Simulation summary

DFT (r2SCAN) predicts that Sr2Al3O6F (P-1) has an elastic constant (C24) of 2.2 GPa, an elastic constant (C25) of -0.6 GPa, an elastic constant (C26) of -6.5 GPa, an elastic constant (C34) of 2.0 GPa, an elastic constant (C35) of -3.8 GPa and an elastic constant (C36) of -0.8 GPa.
r²SCAN+rVV10 gives Rb3NiO2 (P42/mnm, #136) an elastic constant (C11) of 63.1 GPa, an elastic constant (C12) of 37.6 GPa, an elastic constant (C13) of 20.2 GPa, an elastic constant (C33) of 35.9 GPa, an elastic constant (C44) of 7.8 GPa and an elastic constant (C66) of 27.3 GPa.
r²SCAN+U gives BaLa4Cr4TiO15 (Cmmm) an elastic constant (C44) of 104 GPa, an elastic constant (C55) of 108 GPa and an elastic constant (C66) of 124 GPa.
DFT (r2SCAN) predicts that Y2CoRuSi2 (P-4m2, #115) has an elastic constant (C11) of 225 GPa, an elastic constant (C12) of 73.8 GPa, an elastic constant (C13) of 68.9 GPa, an elastic constant (C33) of 136 GPa, an elastic constant (C44) of 61.1 GPa and an elastic constant (C66) of 116 GPa.
DFT (r2SCAN) gives Sr2PtCuAl4 (Amm2) an elastic constant (C11) of 123 GPa, an elastic constant (C12) of 43.6 GPa, an elastic constant (C13) of 28.5 GPa, an elastic constant (C22) of 140 GPa, an elastic constant (C23) of 28.3 GPa and an elastic constant (C33) of 84.3 GPa.
r²SCAN+rVV10 predicts that HoTe3 (Cmcm, #63) has an elastic constant (C44) of 14.7 GPa, an elastic constant (C55) of 54.4 GPa and an elastic constant (C66) of 15.7 GPa.
DFT (r2SCAN) predicts that NbMoAs4 (Cm, #8) has an elastic constant (C11) of 311 GPa, an elastic constant (C12) of 66.2 GPa, an elastic constant (C13) of 80.0 GPa, an elastic constant (C22) of 199 GPa, an elastic constant (C23) of 112 GPa and an elastic constant (C33) of 247 GPa.
r²SCAN+rVV10 gives C26H36Cd2N2S6 (P-1, #2) an elastic constant (C11) of 26.8 GPa, an elastic constant (C12) of 6.0 GPa, an elastic constant (C13) of 8.1 GPa, an elastic constant (C22) of 18.9 GPa, an elastic constant (C23) of 11.6 GPa and an elastic constant (C33) of 18.1 GPa.